DFT results

According to transition-state theory on rev-vdW-DF2//r2SCAN+rVV10, the reaction GaMe3 → GaMe2* + Me* (GaMe3 = trimethylgallium) on bare Mo(110) (1.12 nm² cell, gas at 10 Pa) (remark: this method missed its lab check on sticking probabilities; a lower, reacted state exists; an upper limit; no saddle was found) has a log10 of the reaction probability per surface collision at 250 °C of 0.0.
At the transition-state theory with Eckart tunneling on ωB97M-V//ωB97X-D3(BJ) level, the gas-phase abstraction Ru(dmbd)(CO)3 + NH2 → Ru(CH3C(CH2)C(CH2)CH2)(CO)3 + NH3 (dmbd: 2,3-dimethylbutadiene) (remark: not checked against measurements) shows a common logarithm of the limiting high-pressure reaction probability per collision at 100 °C of -7.4, a common logarithm of the limiting high-pressure reaction probability per collision at 200 °C of -6.9, a common logarithm of the limiting high-pressure reaction probability per collision at 300 °C of -6.5 and a common logarithm of the limiting high-pressure reaction probability per collision at 400 °C of -6.2.
At the transition-state theory with Eckart tunneling on ωB97M-V//ωB97X-D3(BJ) level, the gas-phase silylation reaction MoCl₅ + SiHCl₃ → Mo(SiCl₃)Cl₄ + HCl (remark: not checked against measurements) shows a common logarithm of the limiting high-pressure reaction probability per collision at 100 °C of -21.3, a common logarithm of the limiting high-pressure reaction probability per collision at 200 °C of -18.1, a common logarithm of the limiting high-pressure reaction probability per collision at 300 °C of -16.0 and a common logarithm of the limiting high-pressure reaction probability per collision at 400 °C of -14.5.
At the transition-state theory with Eckart tunneling on ωB97M-V//ωB97X-D3(BJ) level, the gas-phase silylation Ru(Me-amd)2(CO)2 + Si2H6 → Ru(Me-amd)(SiH3)(CO)2 + SiH3N(C(CH3)(NCH3))(CH3) (Me-amd: N,N'-dimethylacetamidinate) (remark: not checked against measurements) shows a common logarithm of the limiting high-pressure reaction probability per collision at 100 °C of -21.7, a common logarithm of the limiting high-pressure reaction probability per collision at 200 °C of -18.6, a common logarithm of the limiting high-pressure reaction probability per collision at 300 °C of -16.5 and a common logarithm of the limiting high-pressure reaction probability per collision at 400 °C of -15.0.
At the transition-state theory on r2SCAN+rVV10 level, the reaction N-H* + TiBr4 → N-TiBr3* + HBr on amorphous Si₃N₄ surface with 4.3 NH₂ nm⁻² and 4.3 NH nm⁻² (cell footprint 1.16 nm², gas pressure set to 10 Pa) (remark: this method missed its lab check on sticking probabilities; its edge-sharing tetrahedra may be unusually reactive; one patch of a glass that a learned potential made; the saddle may be that of another motion; the slab has a lower form) shows a log10 of the reaction probability per surface collision at 250 °C of -0.3.
At the transition-state theory with Eckart tunneling on ωB97M-V//ωB97X-D3(BJ) level, the gas-phase reaction MoH2Cp2 + Si(OH)4 → MoH2(OSi(OH)3)Cp + CpH (second reactant: a molecular model of a silanol, in a model with no Si-H; surface modeled: silica) (remark: not checked against measurements; part of the path wasn't followed, so the barrier may be higher) shows a common logarithm of the limiting high-pressure reaction probability per collision at 100 °C of -28.1, a common logarithm of the limiting high-pressure reaction probability per collision at 200 °C of -23.6, a common logarithm of the limiting high-pressure reaction probability per collision at 300 °C of -20.6 and a common logarithm of the limiting high-pressure reaction probability per collision at 400 °C of -18.5.
At the transition-state theory on optB88-vdW//r2SCAN+rVV10 level, the reaction RuO4 → RuO3* + O* at a full inhibitor layer of pyrrole (bound by pyrrole → C4H4N* + ½ H2; 3.9 per nm²), less one molecule per cell, on bare TiN(100) (1.78 nm² cell, gas at 10 Pa) (remark: not checked against measurements; an unconfirmed saddle; the inhibitors move aside, over an unknown barrier; with estimated vibrations) shows a log10 of the reaction probability per surface collision at 250 °C of 0.0.
At the transition-state theory on rev-vdW-DF2//r2SCAN+rVV10 level, the reaction [C6H5N]H* + MoCl5 → [C6H5N]MoCl4* + HCl at a full inhibitor layer of aniline (bound by aniline → C6H6N* + H*; 1.7 per nm²), less one molecule per cell, on bare amorphous HfO₂ surface (cell footprint 1.19 nm², gas pressure set to 10 Pa) (remark: not checked against measurements; an upper limit; one patch of a glass that a learned potential made; the reference layer relaxed to a lower form; with estimated vibrations) shows a log10 of the reaction probability per surface collision at 400 °C of 0.0.
According to transition-state theory with Eckart tunneling on ωB97M-V//ωB97X-D3(BJ), the gas-phase silylation Pt(acac)2 + SiH4 → Pt(SiH3)(acac) + Hacac (Hacac: acetylacetone (enol), acac: acetylacetonate) (remark: not checked against measurements; a far lower saddle may exist) has a common logarithm of the limiting high-pressure reaction probability per collision at 100 °C of -18.2, a common logarithm of the limiting high-pressure reaction probability per collision at 200 °C of -14.9, a common logarithm of the limiting high-pressure reaction probability per collision at 300 °C of -12.8 and a common logarithm of the limiting high-pressure reaction probability per collision at 400 °C of -11.3.
According to transition-state theory with Eckart tunneling on ωB97M-V//ωB97X-D3(BJ), RuO₄ + NH₃ → RuO₂(NH₂O)(OH) (addition, gas phase) (remark: not checked against measurements; part of the path wasn't followed, so the barrier may be higher; may be far slower at low pressure) has a common logarithm of the limiting high-pressure reaction probability per collision at 100 °C of -14.6, a common logarithm of the limiting high-pressure reaction probability per collision at 200 °C of -12.3, a common logarithm of the limiting high-pressure reaction probability per collision at 300 °C of -10.8 and a common logarithm of the limiting high-pressure reaction probability per collision at 400 °C of -9.7.
At the transition-state theory with Eckart tunneling on ωB97M-V//ωB97X-D3(BJ) level, the gas-phase protolysis Ni(CH2CHCH2)Cp + CH3OH → Ni(CH2CHCH2)(CH3O) + CpH (remark: this method missed its lab check on rates) shows a common logarithm of the limiting high-pressure reaction probability per collision at 100 °C of -18.0, a common logarithm of the limiting high-pressure reaction probability per collision at 200 °C of -14.8, a common logarithm of the limiting high-pressure reaction probability per collision at 300 °C of -13.1 and a common logarithm of the limiting high-pressure reaction probability per collision at 400 °C of -11.9.
According to transition-state theory on optB88-vdW//r2SCAN+rVV10, the reaction SiH2I2 → SiHI* + H* + I* (in which further bonds part too) on bare W(110) (1.13 nm² cell, gas at 10 Pa) (remark: r2SCAN+rVV10 missed its lab check on sticking probabilities; a lower, reacted state exists; an upper limit; no saddle was found) has a log10 of the reaction probability per surface collision at 250 °C of 0.0.
According to transition-state theory with Eckart tunneling on ωB97M-V//ωB97X-D3(BJ), the gas-phase ligand exchange Ta((CH3)3CN)(N(CH3)2)3 + Si2H6 → TaH((CH3)3CN)(N(CH3)2)2 + CH3N(CH3)SiH2SiH3 (remark: not checked against measurements) has a common logarithm of the limiting high-pressure reaction probability per collision at 100 °C of -11.4, a common logarithm of the limiting high-pressure reaction probability per collision at 200 °C of -10.4, a common logarithm of the limiting high-pressure reaction probability per collision at 300 °C of -9.8 and a common logarithm of the limiting high-pressure reaction probability per collision at 400 °C of -9.3.
At the transition-state theory with Eckart tunneling on ωB97M-V//ωB97X-D3(BJ) level, the gas-phase protolysis MoO2Cl2 + CH3CH(CH3)OH → MoO2(CH3CH(CH3)O)Cl + HCl (remark: this method missed its lab check on rates) shows a common logarithm of the limiting high-pressure reaction probability per collision at 100 °C of -8.7, a common logarithm of the limiting high-pressure reaction probability per collision at 200 °C of -8.2, a common logarithm of the limiting high-pressure reaction probability per collision at 300 °C of -7.9 and a common logarithm of the limiting high-pressure reaction probability per collision at 400 °C of -7.6.
According to transition-state theory with Eckart tunneling on ωB97M-V//ωB97X-D3(BJ), the gas-phase conversion of Ir(acac)(cod) to IrH₂(acac)(cod) via oxidative addition of H₂ (acac: acetylacetonate, cod: 1,5-cyclooctadiene) (remark: this method missed its lab check on rates; may be far slower at low pressure) has a common logarithm of the limiting high-pressure reaction probability per collision at 100 °C of -10.7, a common logarithm of the limiting high-pressure reaction probability per collision at 200 °C of -9.1, a common logarithm of the limiting high-pressure reaction probability per collision at 300 °C of -8.1 and a common logarithm of the limiting high-pressure reaction probability per collision at 400 °C of -7.4.
According to transition-state theory with Eckart tunneling on ωB97M-V//ωB97X-D3(BJ), the gas-phase protolysis Ni(tmeda)Cl2 + HI → Ni(tmeda)ClI + HCl (tmeda: tetramethylethylenediamine) (remark: this method missed its lab check on rates) has a common logarithm of the limiting high-pressure reaction probability per collision at 100 °C of -4.5, a common logarithm of the limiting high-pressure reaction probability per collision at 200 °C of -4.5, a common logarithm of the limiting high-pressure reaction probability per collision at 300 °C of -4.5 and a common logarithm of the limiting high-pressure reaction probability per collision at 400 °C of -4.5.